{"compound": "MgHg3Te4", "space_group": "P-43m", "method": "HSE06", "remark": "doubtful: differences from other cells or methods may come from unequal k-meshes, smearings or other settings", "calculated direct band gap [eV]": 0.732}
{"compound": "MgVPd2", "space_group": "P4/mmm", "method": "HSE06", "remark": "doubtful", "Fermi-surface average of vF [10⁵ m/s]": 4.917}
{"compound": "ZrPdCuSn", "space_group": "F-43m", "method": "TM", "E_f [eV/atom]": -0.56}
{"compound": "Mg2CdZn2Te5", "space_group": "R3m", "method": "PET-OMat-S (machine-learned potential)", "mean atomic volume [Å³/atom]": 32.9}
{"compound": "Al3GaC2O2", "space_group": "Fmm2", "method": "HISS", "Hill-averaged shear modulus GH [GPa]": 103.3, "polycrystalline Young's modulus (Hill) [GPa]": 255.9, "max. Γ phonon freq. (computed cell) [cm⁻¹]": 853.7, "alloy formation enthalpy from the P-4m2 parent compounds Al2CO and Ga2CO [meV atom⁻¹]": -13.13, "Poisson's ratio (Hill)": 0.238, "longitudinal wave velocity of the polycrystalline aggregate [km s⁻¹]": 8.866}
{"compound": "Nb6CN2", "space_group": "P-31m", "method": "SevenNet-0 (machine-learned potential)", "Hill-averaged shear modulus GH [GPa]": 66.76, "polycrystalline Young's modulus (Hill) [GPa]": 184.2, "c11 [GPa]": 341.2, "c12 [GPa]": 214.2, "c13 [GPa]": 214.4, "c33 [GPa]": 331.5}
{"compound": "PbRuTeO6", "space_group": "P312", "method": "HSE06", "magnetic moment [μB per atom]": 0.22}
{"compound": "Ga2S2Te", "space_group": "Cc", "system": "uniaxial [100] strain of +1.5%", "method": "HSE06", "mean atomic volume [Å³/atom]": 26.6}